First-principles data

Task: estimate the r²SCAN result for TaCu3Po3Se (R3m).
Answer: average volume per atom 27 Å^3/atom

Q: What does a search for hops corrected in HSE06 (with a learned potential, which alone relaxed some or all structures) give for AlCrO3 (R-3)?
A: The HSE06 diffusion barrier for interstitial copper along the most favourable path is 2.92 eV.